Relaxed structures from a DFT study of SiH2 adsorbed on Si-terminated Mo3Si(110) precovered with 4.4 Cl per nm²

They can include metastable forms and reference structures, such as a clean host or a free molecule. Learned potentials proposed many of the starting structures, and made any amorphous part.

A slab (Cl6H2Mo48Si25), relaxed in rev-vdW-DF2 with the first 32 atoms held:
81
Lattice="11.9807 0 0 -3.9936 11.2955 0 0 0 22.5" pbc="T T F"
Si 5.99 0 6
Si 9.984 1.412 6
Si 1.997 2.824 6
Si 5.99 4.236 6
Si -1.997 5.648 6
Si 1.997 7.06 6
Si 5.99 8.472 6
Si -1.997 9.884 6
Mo 0.499 0.706 6.865
Mo 3.494 0.706 6.865
Mo -0.499 3.53 6.865
Mo 8.486 3.53 6.865
Mo 4.493 6.354 6.865
Mo 7.488 6.354 6.865
Mo 0.499 9.178 6.865
Mo 3.494 9.178 6.865
Mo 7.987 0.706 7.729
Mo 5.99 2.118 7.729
Mo 3.994 3.53 7.729
Mo 1.997 4.942 7.729
Mo 0 6.354 7.729
Mo -1.997 7.766 7.729
Mo 7.987 9.178 7.729
Mo 5.99 10.589 7.729
Mo 1.498 2.118 8.594
Mo 10.483 2.118 8.594
Mo 6.489 4.942 8.594
Mo 9.485 4.942 8.594
Mo 2.496 7.766 8.594
Mo 5.491 7.766 8.594
Mo -1.498 10.589 8.594
Mo 1.498 10.589 8.594
Si 3.995 1.41 9.445
Si 7.988 2.818 9.439
Si 0.008 4.243 9.434
Si 3.982 5.643 9.437
Si 7.984 7.072 9.426
Si 4 9.889 9.437
Si -3.99 11.291 9.416
Si 0 8.473 9.451
Mo 6.556 0.768 10.334
Mo 5.423 3.449 10.332
Mo 2.56 3.595 10.334
Mo 1.428 6.29 10.339
Mo -1.435 6.437 10.323
Mo -2.562 9.1 10.338
Mo 6.552 9.265 10.335
Mo 9.433 0.635 10.361
Mo -0.002 2.104 11.091
Mo 9.993 3.564 11.112
Mo 7.989 4.957 11.1
Mo 5.982 6.342 11.098
Mo 3.989 7.778 11.121
Mo -0.007 10.581 11.108
Mo 1.994 0.701 11.163
Mo 1.994 9.186 11.179
Mo 4.349 1.975 12.119
Mo 7.601 2.264 12.068
Mo 0.36 4.801 12.088
Mo 3.63 5.079 12.108
Mo 8.378 7.588 12.073
Mo -0.389 7.894 12.161
Mo 4.425 10.442 12.196
Mo 7.588 10.723 12.183
Si 6.054 0.008 12.724
Si 9.991 1.508 12.706
Si 2.032 2.845 12.706
Si 5.942 4.24 12.694
Si -1.953 5.728 12.692
Si 1.937 7.032 12.715
Si 5.947 8.455 12.678
Si -2.038 9.865 12.708
H 7.484 10.502 14.003
Si 5.853 10.967 14.147
Cl 4.898 0.89 14.429
Cl 7.109 3.417 14.409
Cl 0.872 3.666 14.432
Cl 3.108 6.208 14.436
Cl 7.106 7.685 14.435
Cl -1.041 8.986 14.503
H 5.931 11.097 15.632

A slab (Cl6H2Mo48Si25), relaxed in rev-vdW-DF2 with the first 32 atoms held:
81
Lattice="11.9807 0 0 -3.9936 11.2955 0 0 0 22.5" pbc="T T F"
Si 5.99 0 6
Si 9.984 1.412 6
Si 1.997 2.824 6
Si 5.99 4.236 6
Si -1.997 5.648 6
Si 1.997 7.06 6
Si 5.99 8.472 6
Si -1.997 9.884 6
Mo 0.499 0.706 6.865
Mo 3.494 0.706 6.865
Mo -0.499 3.53 6.865
Mo 8.486 3.53 6.865
Mo 4.493 6.354 6.865
Mo 7.488 6.354 6.865
Mo 0.499 9.178 6.865
Mo 3.494 9.178 6.865
Mo 7.987 0.706 7.729
Mo 5.99 2.118 7.729
Mo 3.994 3.53 7.729
Mo 1.997 4.942 7.729
Mo 0 6.354 7.729
Mo -1.997 7.766 7.729
Mo 7.987 9.178 7.729
Mo 5.99 10.589 7.729
Mo 1.498 2.118 8.594
Mo 10.483 2.118 8.594
Mo 6.489 4.942 8.594
Mo 9.485 4.942 8.594
Mo 2.496 7.766 8.594
Mo 5.491 7.766 8.594
Mo -1.498 10.589 8.594
Mo 1.498 10.589 8.594
Si 3.999 1.421 9.428
Si 7.974 2.819 9.431
Si 0.01 4.243 9.426
Si 3.988 5.65 9.426
Si 7.987 7.064 9.444
Si 0.003 8.47 9.444
Si 3.997 9.885 9.438
Si 7.987 11.29 9.442
Mo 9.437 0.611 10.332
Mo 6.532 0.791 10.332
Mo 2.541 3.622 10.325
Mo 1.461 6.258 10.346
Mo -1.446 6.447 10.331
Mo -2.536 9.091 10.334
Mo 6.533 9.262 10.335
Mo 5.437 3.461 10.353
Mo 2.017 0.719 11.107
Mo -0.001 2.119 11.124
Mo 9.984 3.528 11.074
Mo 8 4.947 11.127
Mo 5.971 6.339 11.109
Mo 2.001 9.182 11.093
Mo 3.994 7.766 11.161
Mo 0.011 10.595 11.164
Mo 7.587 2.279 12.078
Mo 0.398 4.74 12.096
Mo 8.405 7.586 12.11
Mo -0.413 7.946 12.116
Mo 4.408 10.403 12.119
Mo 7.577 10.77 12.108
Mo 4.391 1.986 12.174
Mo 3.562 5.079 12.234
Si 5.98 0.053 12.719
Si 9.998 1.371 12.69
Si 2.015 2.853 12.684
Si 6.03 4.233 12.713
Si -1.997 5.686 12.692
Si 2.013 7.039 12.701
Si 6.005 8.507 12.706
Si -2.005 9.843 12.704
H 3.426 4.962 14.048
Si 4.271 3.462 14.145
Cl 8.805 2.168 14.407
Cl -0.8 4.888 14.414
Cl 7.17 7.707 14.441
Cl 0.834 7.774 14.432
Cl -3.174 10.65 14.437
Cl 3.203 10.551 14.427
H 4.372 3.561 15.632

A slab (Cl6H2Mo48Si25), relaxed in rev-vdW-DF2 with the first 32 atoms held:
81
Lattice="11.9807 0 0 -3.9936 11.2955 0 0 0 22.5" pbc="T T F"
Si 5.99 0 6
Si 9.984 1.412 6
Si 1.997 2.824 6
Si 5.99 4.236 6
Si -1.997 5.648 6
Si 1.997 7.06 6
Si 5.99 8.472 6
Si -1.997 9.884 6
Mo 0.499 0.706 6.865
Mo 3.494 0.706 6.865
Mo -0.499 3.53 6.865
Mo 8.486 3.53 6.865
Mo 4.493 6.354 6.865
Mo 7.488 6.354 6.865
Mo 0.499 9.178 6.865
Mo 3.494 9.178 6.865
Mo 7.987 0.706 7.729
Mo 5.99 2.118 7.729
Mo 3.994 3.53 7.729
Mo 1.997 4.942 7.729
Mo 0 6.354 7.729
Mo -1.997 7.766 7.729
Mo 7.987 9.178 7.729
Mo 5.99 10.589 7.729
Mo 1.498 2.118 8.594
Mo 10.483 2.118 8.594
Mo 6.489 4.942 8.594
Mo 9.485 4.942 8.594
Mo 2.496 7.766 8.594
Mo 5.491 7.766 8.594
Mo -1.498 10.589 8.594
Mo 1.498 10.589 8.594
Si 3.999 1.422 9.432
Si 7.984 2.825 9.44
Si 0.014 4.246 9.421
Si 3.986 5.661 9.425
Si 7.99 7.068 9.438
Si 0.014 8.469 9.448
Si 3.997 9.885 9.44
Si 7.985 11.292 9.442
Mo 9.441 0.621 10.338
Mo 6.534 0.793 10.333
Mo 2.539 3.63 10.306
Mo -1.431 6.437 10.309
Mo -2.533 9.088 10.331
Mo 6.533 9.263 10.338
Mo 5.438 3.464 10.352
Mo 1.447 6.247 10.373
Mo 2.018 0.711 11.101
Mo 0.015 2.134 11.126
Mo 10.007 3.555 11.106
Mo 8.008 4.962 11.113
Mo 5.974 6.344 11.101
Mo 1.999 9.178 11.098
Mo 3.997 7.77 11.164
Mo 0.011 10.591 11.166
Mo 7.591 2.289 12.07
Mo 8.406 7.603 12.091
Mo -0.426 7.921 12.134
Mo 4.402 10.405 12.118
Mo 7.583 10.774 12.108
Mo 4.403 1.991 12.176
Mo 0.352 4.688 12.24
Mo 3.565 5.072 12.213
Si 2.047 2.823 12.639
Si 5.981 0.053 12.721
Si 10.016 1.377 12.693
Si 6.046 4.248 12.708
Si -1.964 5.734 12.665
Si 2.02 7.041 12.705
Si 5.995 8.517 12.708
Si -2.003 9.835 12.707
H 3.406 4.945 14.031
Si 4.29 3.485 14.141
Cl 8.849 2.2 14.393
Cl 7.152 7.714 14.43
Cl 0.855 7.785 14.427
Cl 3.217 10.578 14.428
Cl -3.167 10.664 14.432
Cl 0.272 4.516 14.64
H 4.406 3.583 15.626
